DFT results

## SnGa3La4 in Pmm2, #25, Zn atom occupying a Ga lattice site (site 1 of 3), 1 out of 12
HSE results
substitution energy: 1.01 eV

## ordered Hf2In0.5Ga0.5N in P-6m2, #187, (11-20) surface plane, 6.4 Å thin film
HSE results
density of states within about 0.2 eV of the Fermi level: 0.351 states/eV per atom

## Cr4SnS8 in F-43m, (001) surface, 15.0 Å film
HSE results
magnetic moment: 0.92 μB per atom

## AlTa4Si in I422, #97, (100) surface plane, 12.4 Å thin film
r²SCAN+SOC results
work function: 3.80 eV

## CrB-type yttrium monosilicide, (001) surface plane, 5.7 Å thin film
r²SCAN results
surface energy: 1.31 J/m²

## Ba3La4O9 in R3, P substituting for O (site 3 of 3), 1 in 18
r²SCAN+D3(BJ)-ATM results
remark: doubtful: it includes the strain energy of another functional's geometry
substitution energy: 5.17 eV

## AuSrSbTe3 in P21/m, #11
MACE-MPA-0 (machine-learned potential) results
volume: 32.7 Å³ per atom

## La2Pd4Zn3Hg in C222
GGA-PBEsol results
formation energy: -0.58 eV per atom